Simulation summary

| formula | space group | method | heat of formation [eV/atom] |
|---|---|---|---|
| scandium monoboride | #166 | DFT-r2SCAN | -0.7 |
| Ba3FeWN5 | #62 | DFT-r2SCAN | -1.0 |
| NbSn2Bi | C2 | r2SCAN+rVV10 | -0.1 |
| HoGaBr6 | #12 | r2SCAN+rVV10 | -1.5 |
| titanium monotelluride | #62 | r2SCAN+rVV10 | -0.8 |
| Ti2CrAl5 | #123 | DFT-r2SCAN | -0.4 |
| BaZrSnO5 | I-4m2 | DFT-r2SCAN | -2.9 |
| Ti3FeCo4B2 | #127 | DFT-r2SCAN | -0.5 |
| Y2Ge | #46 | DFT-r2SCAN | -0.8 |
| MnGeTeO6 | P321 | r2SCAN+U+rVV10 | -1.7 |
| Hf2TcPd | #225 | DFT-r2SCAN | -0.6 |
| Mo2CoNiPt3 | C2/m | DFT-r2SCAN | -0.2 |